Computed values

We ran transition-state theory on ωB97M-V//r²SCAN+rVV10 on tetrakis(dimethylamido)titanium adsorbed on a full inhibitor layer of acetic acid (bound by AcOH + OH* → C2H3O2* + H2O; 3.4 per nm²) on amorphous SiO2 with 4.1 OH/nm² (1.45 nm² supercell) (remark: not checked against measurements; one patch of a glass that a learned potential made; the slab has a lower form; with estimated vibrations) and found that its Arrhenius parameter Ea of molecular desorption at 250 °C is 0.71 eV, its log10 of the rate coefficient for molecular desorption in s⁻¹ at 150 °C is 10.4 and its log10 of the rate coefficient for molecular desorption in s⁻¹ at 250 °C is 12.0.